{"formula": "monoclinic HfO2", "sg": "P21/c", "case": "Nb on Hf's site next to interstitial N, charge +4, C1 symmetry", "xc": "HSE06 at r2SCAN's lattice", "average distance between the defect N atom and 3 neighboring O atoms [Å]": 1.399}